Simulation summary

1. titanium niobium tungsten carbide TiNb4WC4 (P-1, triclinic), Sc at the Ti position, 1 in every 4 substituted: r²SCAN substitution energy 0.2 eV
2. Ca4PtAu (P4/mmm), (101) surface, 8.1 Å film: r²SCAN work function 2.8 eV
3. TiCo4Au (F-43m), Pt substituting for Au, 1 in 4: GGA-PBEsol density of states within about 0.4 eV of the Fermi level 1.287 states/eV per atom, spin polarisation near the Fermi level -59.72 %, largest spin moment on one atom 1.368 μB
4. tin telluride (P-3m1, trigonal), neutral interstitial F, 36-atom supercell: HISS density of states within about 0.4 eV of the Fermi level 0.131 states/eV per atom
5. In2Ag2GeO6 (C2/m, monoclinic): GGA-PBEsol bulk modulus 92 GPa
6. Hf5Ga2N3 (R-3m), neutral Hf vacancy (site 3 of 3), 40-atom cell: BEEF-vdW density of states within about 0.4 eV of the Fermi level 0.346 states/eV per atom
7. Zn6HgMgSeSTe6 (Cm, monoclinic): r²SCAN mean electron mass 0.16 electron masses
8. AlIn2BSb4 (Pmm2, orthorhombic), Ga at the B position, 1 in every 4 substituted: r²SCAN substitution energy -2.2 eV
9. magnesium zinc oxide Mg2ZnO3 (Cmmm, orthorhombic), neutral O vacancy (site 2 of 4), 48-atom cell, chemical potentials of the pure elements: GGA-PBEsol defect formation energy 5.6 eV
10. Mg4Ag4Zn7Ga (C2), far pair: PET-MAD-S 1.6 (machine-learned potential) (remark: doubtful: the cell, or its vacuum, may be too small for this result) interaction energy of the pair (negative for attraction) 0.004 eV
11. La6PSb5 (C2/m, monoclinic), Y at the La position (site 2 of 2), 1 in every 18 substituted: vdW-DF2 density of states within about 0.4 eV of the Fermi level 0.189 states/eV per atom
12. cesium thallium titanium chloride Cs2TlTiCl6 (R-3, rhombohedral): r²SCAN+D3(BJ) theoretical widest gap near the Fermi level 1.892 eV, theoretical gap between filled and empty levels 0.701 eV
13. magnesium cobalt germanide MgCoGe (P4/nmm, tetragonal): r²SCAN volume 15 Å³ per atom
14. scandium osmium telluride Sc6OsTe2 (P-62m, hexagonal), Br at the Te position, 1 in every 6 substituted: HSE density of states within about 0.4 eV of the Fermi level 0.677 states/eV per atom
15. Zr3Ti3Ge2Si (P31m), Bi substituting for Ge, 1 in 12: GGA-PBEsol density of states within about 0.4 eV of the Fermi level 0.705 states/eV per atom
16. TiGeTe4 (Cmc21, orthorhombic), sheet, 2-layer: rVV10 hole mass (harmonic mean over directions) 0.239 m_e
17. WCr5 (P-1): rev-vdW-DF2 density of states within about 0.4 eV of the Fermi level 0.795 states/eV per atom
18. CaPdIn2 (Cmcm), (001) surface, 15.5 Å film: HSE work function 4.1 eV
19. Cd2MgS2Se (Imm2, orthorhombic): HSE theoretical widest gap near the Fermi level 2.387 eV, theoretical gap between filled and empty levels 2.387 eV
20. TlF, (010) film, about 9 Å thick, with In for the outermost Tl: DFT-LDA electron affinity 3.5 eV
21. zirconium titanium nitride ZrTiN2 (P4mm, tetragonal), C at the N position (site 1 of 8), 6.25% C doping: MGGAC density of states within about 0.4 eV of the Fermi level 0.390 states/eV per atom
22. L12 Ni3Cr: AM05 net moment 0.5 μB per atom
23. intermetallic Fe7PtNi6 (P4/mmm, tetragonal), Mn at the Fe position (site 1 of 4), 14.3% Mn doping: r²SCAN density of states within about 0.4 eV of the Fermi level 0.617 states/eV per atom, spin polarisation near the Fermi level -49.95 %, net spin moment of the cell 24.85 μB, largest spin moment on one atom 3.531 μB
24. tungsten titanium vanadium carbide WTi2VC4 (R3m, rhombohedral): PET-OMAD-S (machine-learned potential) shear modulus (Hill average) 159.3 GPa, Young's modulus (Hill average) 401.2 GPa, elastic constant C11 484.5 GPa, elastic constant C12 152.6 GPa, elastic constant C13 195.9 GPa, elastic constant C33 439.6 GPa
25. In4NAs2Sb (R3m, rhombohedral), neutral In vacancy (next to 1 As and 3 Sb), 32-atom cell, chemical potentials of the pure elements: r²SCAN defect formation energy 1.5 eV
26. (100)-oriented silver indium selenide surface (Pna21, orthorhombic), film thickness 3.7 Å: HSE theoretical smallest direct gap 3.011 eV [measured: bulk AgInSe2 (chalcopyrite, I-42d): band gap 1.2 eV (direct)]
27. delafossite CuYO2 (R-3m, rhombohedral), La at the Y position, 1 in every 7 substituted: r²SCAN lattice constant a 3.577 Å, lattice constant c 16.99 Å, mean distance from the doped site to its 6 nearest neighbours 2.420 Å, change in volume per atom 2.471 %
28. intermetallic BaCa2Au2 (Cmc21, orthorhombic): GGA-PBEsol volume 30 Å³ per atom
29. Y3AsS2 (Immm, orthorhombic): r²SCAN+rVV10 density of states within about 0.2 eV of the Fermi level 0.360 states/eV per atom
30. (11-20)-oriented Y2TeS surface (R3m, rhombohedral), film thickness 5.9 Å: MACE-MPA-0 (machine-learned potential) surface energy 0.8 J/m²
31. intermetallic Pt3Ni7 (Pmm2, orthorhombic): PET-OMat-S (machine-learned potential) bulk modulus 210 GPa
32. Ru4Ir (R-3m), neutral Ir vacancy, 35-atom cell, Ru-rich: HSE (remark: doubtful: it includes the strain energy of another functional's geometry) defect formation energy 3.4 eV